First-principles data

shorted metal-ferroelectric-metal structure of Pca2_1 Hf<sub>0.5</sub>Zr<sub>0.5</sub>O<sub>2</sub>(001) with Mo(110) as top and bottom electrodes, 8 cation planes thick, ordered alloy, bcc Mo strained to fit the film, abrupt single-domain model, polarization counted from cubic fluorite, with Ti in place of the metal of the electrode's first plane at its top interface, polarized away from the top interface, planes counted from the interface that the polarization points away from
functional: r2SCAN+rVV10
remark: not checked against measurements
mean cation Bader charge in cation plane 7: 2.66 e
mean cation Bader charge in cation plane 8: 2.25 e

ferroelectric Pca2_1 Hf<sub>0.5</sub>Zr<sub>0.5</sub>O<sub>2</sub>(001) film sandwiched between Ta-terminated TaN(111) electrodes under short-circuit conditions, 8 cation planes thick, ordered alloy, rock-salt TaN strained to fit the film, abrupt single-domain model, polarization counted from cubic fluorite, with 1/2 N added for each outermost cation at its top interface, polarized away from the top interface, planes counted from the interface that the polarization points away from
functional: r2SCAN+rVV10
remark: not checked against measurements; an electrode reconstructed
mean cation Bader charge in cation plane 7: 2.66 e
mean cation Bader charge in cation plane 8: 2.16 e

TiC/Zn<sub>0.67</sub>Mg<sub>0.33</sub>O/TiC stack in short circuit ((0001)-oriented wurtzite film, Ti-terminated (111) electrodes), 8 cation monolayers, zigzag cation ordering, rock-salt TiC electrodes strained to the film's in-plane lattice, single-domain, planes counted in the direction of P
functional: r2SCAN+rVV10
remark: not checked against measurements; the electrode is strained by up to 6.1%; an interface reacted
mean cation Bader charge in cation plane 7: 0.99 e
mean cation Bader charge in cation plane 8: 0.69 e

FE KNbO<sub>3</sub> (tetragonal, P4mm, (001) orientation) between the Co-terminated faces of two CoAl(001) electrodes shorted together, 16 cation-plane slab terminated by NbO<sub>2</sub> at the bottom and KO at the top, CoAl electrodes (CsCl structure type) strained in-plane to the film, abrupt interfaces, single domain, P up (away from the bottom interface), planes counted starting at the interface P points away from
functional: r2SCAN+rVV10
remark: not checked against measurements
mean cation Bader charge in cation plane 7: 2.86 e
mean cation Bader charge in cation plane 8: 0.83 e
mean cation Bader charge in cation plane 9: 2.86 e
mean cation Bader charge in cation plane 10: 0.83 e
mean cation Bader charge in cation plane 11: 2.86 e
mean cation Bader charge in cation plane 12: 0.83 e

ferroelectric Pca2_1 Hf<sub>0.5</sub>Zr<sub>0.5</sub>O<sub>2</sub>(001) film sandwiched between Ti-terminated TiN(111) electrodes under short-circuit conditions, 8 cation planes thick, ordered alloy, rock-salt TiN strained to fit the film, abrupt single-domain model, polarization counted from cubic fluorite, polarized from bottom to top, with one O moved from the film's outermost layer into the electrode at the top interface, one per 79 Å², neutral cell, planes counted from the interface that the polarization points away from
functional: r2SCAN+rVV10
remark: not checked against measurements; an electrode reconstructed; the defect may be spread over several sites; the film became distorted at an interface
mean cation Bader charge in cation plane 7: 2.39 e
mean cation Bader charge in cation plane 8: 2.03 e

ferroelectric Pca2_1 Hf<sub>0.5</sub>Zr<sub>0.5</sub>O<sub>2</sub>(001) film sandwiched between O-terminated IrO<sub>2</sub>(100) electrodes under short-circuit conditions, 8 cation planes thick, ordered alloy, rutile IrO2 strained to fit the film, abrupt single-domain model, polarization counted from cubic fluorite, with 1 O added for each outermost cation at its top interface, polarized toward the top interface, planes counted from the interface that the polarization points away from
functional: r2SCAN+rVV10
remark: not checked against measurements
mean cation Bader charge in cation plane 7: 2.67 e
mean cation Bader charge in cation plane 8: 2.64 e

short-circuited Pt(111)/wurtzite AlN(0001)/Pt(111) capacitor, 8 cation planes thick, fcc Pt strained to fit the film, single domain, with 1/3 O added for each outermost cation at its top interface, polarized toward the top interface, planes counted from the interface that the polarization points away from
functional: r2SCAN+rVV10
remark: not checked against measurements; an electrode reconstructed; an interface reacted
mean cation Bader charge in cation plane 7: 2.40 e
mean cation Bader charge in cation plane 8: 2.35 e

TiN/Al<sub>0.67</sub>Sc<sub>0.33</sub>N/TiN stack in short circuit ((0001)-oriented wurtzite film, Ti-terminated (111) electrodes), 8 cation planes thick, ordered alloy with zigzag chains of the rarer cation, rock-salt TiN strained to fit the film, abrupt single-domain model, with Ta in place of the metal of the electrode's first plane at its top interface, polarized toward the top interface, planes counted from the interface that the polarization points away from
functional: r2SCAN+rVV10
remark: not checked against measurements; the electrode is strained by up to 5.6%
mean cation Bader charge in cation plane 7: 2.22 e
mean cation Bader charge in cation plane 8: 2.04 e